Computed values

[PBE] Mo5TiN6 (P-3m1), constrained to the Hf5TiN6 lattice: density of states within about 0.4 eV of the Fermi level = 0.797 states/eV per atom
[PET-OMat-S (machine-learned potential)] IrCo6 (Cmcm): formation energy = 0.24 eV per atom